At the r²SCAN level, ordered Sr$_{0.5}$Ca$_{0.5}$Se$_2$ (space group C2) shows a ΔE$_{mix}$ vs. C2/c SrSe$_2$ and C2/c CaSe$_2$ of 2.489 meV atom⁻¹.